DFT results

[r2SCAN+D3(BJ)] monoclinic BiAs₂SbSe₂Te₄ (Pm) (remark: doubtful: the cells may differ in a second way, such as a distortion that only some of them made, so their differences needn't come from the stated change): energy of mixing from Bi3SbSe2Te4 and As3SbSe2Te4 in the R3m structure = 20.28 meV/atom
[LAK] Bi5AsSb2Se4Te8 (Pm) (remark: doubtful: it includes the strain energy of another functional's geometry): energy of mixing from Bi3SbSe2Te4 and As3SbSe2Te4 in the R3m structure = 5.967 meV/atom